First-principles data

formula  symmetry  theory  direct absorption onset at α = 1 μm⁻¹ [eV]  calculated onset–gap separation (E_onset − E_gap) [eV]  direct absorption onset at α = 10 μm⁻¹ [eV]  coefficient of direct absorption for 589 nm light [per μm]  ideal solar cell efficiency for a 0.5 μm thick absorber with direct absorption only [%]
RbPb2YF8  Pmmm, orthorhombic  r2SCAN shifted to the HSE06 gap+SOC  5.74  0.42  5.89  0.00  0.0
CaLa2ZrO6  R-3, rhombohedral  r2SCAN shifted to the HSE06 gap  6.09  0.18  6.20  0.00  0.0